DFT results

Within HSE06 on r²SCAN geometries, an H atom (neighbours In at 1.77 Å (which has 5 O), In at 2.03 Å (5 O); nearest O at 2.36 and 2.52 Å) at an O vacancy holding one H (charge -1; as H on metal; the missing O was bonded to 2 In and 1 Ga; nearest metals Ga at 1.7 Å, In at 1.8 Å, In at 2.2 Å, Ga at 3.3 Å and Zn at 3.5 Å) in a-InGaZnO4 cooled at a rate of 3 × 10¹² K/s (remark: such values missed their lab check, which had only other elements; a learned potential made the glass; it may ionize in a larger cell; metals trap two of the electrons, and in HSE06 such forms are almost never as stable as charge +1) is found to have a ²H quadrupole coupling constant C_Q of 0.058 MHz and a quadrupolar asymmetry of 0.41.